PdNi3Si4 (space group Pm) | PBEsol | a-axis length 5.248 Å | b-axis lattice constant 3.352 Å | unit-cell parameter c 5.698 Å | ρ 6.542 g/cm^3 | mean nearest-neighbour (NN) spacing 2.298 Å | angle between the a and c axes of the conventional cell 90.27 degrees
InGaSe2, nanosheet, +1% uniaxial strain along a shortest lattice vector | PBEsol (remark: doubtful) | VBM depth below vacuum 6.0 eV
Ta6O13 (space group C2/m), +2.4% biaxial strain in the (001) plane, other dimensions held | PBE | DOS within ~0.4 eV of EF 0.316 states/eV per atom | ⟨σ∥⟩ (tension positive) 9.250 GPa
YGa2N3 (space group P-3m1) | MACE-MPA-0 (machine-learned potential) | lowest q = 0 optical phonon frequency ν_opt (minus sign if imaginary) -148.0 1/cm
BeHgZn2Te4 (space group C2) | PBEsol | CBM effective mass 0.09 mₑ
AgCuCl2 (space group P3m1) | GFN1-xTB (tight binding) | CBM effective mass 0.69 mₑ
AlBP2 (space group P-6m2), at 1.5 GPa | PBEsol+D3(BJ) | DOS within ~0.4 eV of EF 0.289 states/eV per atom
LiC (space group Immm) | HSE06@PBE | calculated direct band gap 4.573 eV